Computed values

[r²SCAN] diamond cubic Si [Fd-3m], Te on Si's site, charge +1, 1 unpaired electron: off-center displacement of Te = 0.02 Å